{"compound": "triclinic Cu2 Hf1 Se3", "space_group": "No. 2", "system": "Cl on the Se site (next to 3 Cu and 3 Hf), sublattice concentration 1/12", "method": "r2SCAN", "a [Å]": 3.827, "b [Å]": 6.922, "unit cell dimension c [Å]": 9.746, "⟨dNN⟩ (dopant site, 6-fold coordination) [Å]": 2.885, "relative change in volume per atom [%]": 0.300}
{"compound": "La3RhNi2Sn3", "system": "(10-10) film, about 13 Å thick (on the ordered crystal's own axes)", "method": "PBEsol", "a [Å]": 4.156, "b [Å]": 7.372, "mean NN distance [Å]": 2.771, "thickness excluding van der Waals radii [Å]": 11.32}
{"compound": "monoclinic Ag2 As1 S3", "space_group": "No. 8", "method": "r2SCAN", "a [Å]": 6.980, "b [Å]": 11.46, "unit cell dimension c [Å]": 4.338}
{"compound": "tetragonal Al4 Au3 Sb1 Sr2", "space_group": "No. 115", "system": "In on the Au site (4-fold site), sublattice concentration 1/12", "method": "r2SCAN", "a [Å]": 4.568, "unit cell dimension c [Å]": 10.74, "⟨dNN⟩ (dopant site, 4-fold coordination) [Å]": 2.944, "relative change in volume per atom [%]": 1.287}
{"compound": "scandium aluminate perovskite", "system": "Sn on the Sc site, sublattice concentration 1/8", "method": "r2SCAN", "a [Å]": 5.242, "b [Å]": 7.242, "unit cell dimension c [Å]": 4.962, "⟨dNN⟩ (dopant site, 8-fold coordination) [Å]": 2.374, "relative change in volume per atom [%]": 1.458}
{"compound": "monoclinic Pd1 S2 Se1 Si1", "space_group": "No. 12", "system": "P on the Se site, sublattice concentration 1/6", "method": "r²SCAN+rVV10", "a [Å]": 14.26, "b [Å]": 3.435, "unit cell dimension c [Å]": 9.172, "⟨dNN⟩ (dopant site, 3-fold coordination) [Å]": 2.231, "relative change in volume per atom [%]": -0.455}
{"compound": "tetragonal La1 Mg1 Pd1 Si2", "space_group": "No. 119", "method": "r2SCAN", "a [Å]": 4.224, "unit cell dimension c [Å]": 10.84}
{"compound": "trigonal ordered Ga₀.₇₅Al₀.₂₅P", "space_group": "No. 156", "system": "Pb on the Al site (site 1 of 2), sublattice concentration 1/6", "method": "r2SCAN", "a [Å]": 3.872, "unit cell dimension c [Å]": 25.50, "⟨dNN⟩ (dopant site, 4-fold coordination) [Å]": 2.667, "relative change in volume per atom [%]": 1.728}
{"compound": "hexagonal Bi1 P1 Ti2", "space_group": "No. 194", "method": "r2SCAN", "a [Å]": 3.677, "unit cell dimension c [Å]": 12.85, "theoretical density [g cm⁻³]": 7.410, "mean NN distance [Å]": 2.565, "minimum interatomic distance [Å]": 2.451}
{"compound": "monoclinic Ca1 Pd1 Si1", "space_group": "No. 14", "method": "r2SCAN", "a [Å]": 5.898, "b [Å]": 5.761, "unit cell dimension c [Å]": 7.756}
{"compound": "monoclinic Ba1 Cu1 Sn1", "space_group": "No. 12", "method": "r2SCAN", "a [Å]": 13.39, "b [Å]": 4.413, "unit cell dimension c [Å]": 6.219, "theoretical density [g cm⁻³]": 5.917, "mean NN distance [Å]": 2.780, "β angle of the conventional unit cell [degrees]": 102.5}
{"compound": "trigonal C1 Ge2 Si5", "space_group": "No. 156", "method": "PBEsol", "a [Å]": 3.712, "unit cell dimension c [Å]": 12.31}